Computed values

C5H12N2S (P21/c) by rVV10 → computed Eg 3.65 eV
Cl6CuInTi (P312), -1.5% biaxial strain in the (0001) plane by r2SCAN0 → computed Eg 2.22 eV